Calculated properties

hexagonal lithium peroxide [P6_3/mmc, No. 194] by HSE06, on the structure from r2SCAN -> ion-clamped dielectric constant from the HSE06 hybrid functional 2.74
Mg3Nb2O8 [C2/m] by DFT-r2SCAN -> formation energy per atom -2.95 eV/atom
Co3ZnS4 [I-42m, No. 121], temperature: 300 by DFT-r2SCAN (remark: without scattering by spins) -> maximum directional lattice thermal conductivity at 300 K from the Boltzmann transport equation with r2SCAN 43.25 W/m·K, isotopically pure average lattice thermal conductivity at 300 K (r2SCAN, BTE) 44.90 W/m·K, a-axis lattice thermal conductivity at 300 K (r2SCAN, phonon BTE) 43.25 W/m·K, κL along b at 300 K (r2SCAN, phonon BTE) 43.25 W/m·K, c-axis lattice thermal conductivity at 300 K from the Boltzmann transport equation with r2SCAN 40.80 W/m·K
RuMoTiTe [P4/nmm, No. 129] by DFT-r2SCAN -> G-modulus 85 GPa, Young's modulus of elasticity 223 GPa
Bi4Te [P-3m1, No. 164] by DFT-PBEsol -> K0 40 GPa
ordered Mg0.5Zn0.5SiP2 [Pc, No. 7] by an optimally tuned hybrid (PBE-based) -> SR exact-exchange weight from optimal tuning 26.3 %, spread of the WF selected for tuning 2.94 Å²
Al2ZnHf [P4/mmm, No. 123], (212) slab by DFT-r2SCAN -> vacuum work function 4.20 eV
AlHg2CuS4 [I-4, No. 82] by DFT-r2SCAN -> magnetization M 0.00 μ_B/atom
V2MgO4 [I4_1/a, No. 88], temperature: 600 by DFT-HSE06 (remark: without scattering by spins) -> lattice thermal conductivity along the most conductive direction at 600 K from the Boltzmann transport equation with HSE06 13.77 W/m·K, mean phonon thermal conductivity κph at 600 K for isotopically pure material (Boltzmann transport, HSE06) 13.76 W/m·K, lattice thermal conductivity along the a axis at 600 K from the Boltzmann transport equation with HSE06 13.77 W/m·K, phononic thermal conductivity κph parallel to the crystallographic b axis at 600 K from the BTE at the HSE06 level 13.77 W/m·K, lattice thermal conductivity along the c axis at 600 K (BTE, HSE06) 13.64 W/m·K
CuYBa2 [Cmcm, No. 63] by DFT-r2SCAN -> formation energy per atom -0.04 eV/atom
WRe8Ru [Amm2] by DFT-r2SCAN -> magnetization M 0.00 μ_B/atom
W7Ti [P4/mmm, No. 123], (113) slab by DFT-r2SCAN -> vacuum work function 4.42 eV
C14 SrMg2 [P63/mmc] by DFT-r2SCAN -> reflectance at a wavelength of 58.4 nm from time-dependent density functional theory 0.30 %, reflectance at a wavelength of 30.4 nm from time-dependent density functional theory 0.15 %, inverse absorption coefficient α⁻¹ at 58.4 nm from time-dependent density functional theory 42.5 nm, inverse absorption coefficient α⁻¹ at 30.4 nm from time-dependent density functional theory 74.4 nm
BeIr2BaB [I4mm, No. 107] by DFT-r2SCAN -> magnetization M 0.00 μ_B/atom
LiCa3Ni8O16 [Pm], (30-2) surface by DFT-r2SCAN -> surface energy per unit area 1.54 J m-2
K2Ba5Sb3As [Cmcm] by DFT-HSE06 -> theoretical smallest direct band-gap energy Eg,dir 1.04 eV, theoretical band gap including spin-orbit coupling 0.96 eV
ThBiTe [P4/nmm, No. 129] by DFT-r2SCAN -> magnetization M 0.00 μ_B/atom
VBO4 [I-4] by DFT-PBEsol -> εs 7.4
Y3Se4 [Cmmm, No. 65] by r2SCAN+rVV10 -> average volume per atom 26.6 Å³/atom
Be2MoC2 [P-3m1, No. 164] by r2SCAN, from the optical spectrum -> ωp,intra 4.00 eV
CsTbO2 [P63/mmc] by DFT-HSE06 (remark: 4f levels left out) -> theoretical smallest direct band-gap energy Eg,dir 4.44 eV
InAc2N3 [Pnma, No. 62] by DFT-r2SCAN -> formation energy per atom -0.94 eV/atom
Ta3Li3OSeSF12 [P4/n, No. 85] by r2SCANh -> average volume per atom 16.0 Å³/atom
W2NaSbO8 [P1, No. 1] by DFT-r2SCAN -> magnetization M 0.00 μ_B/atom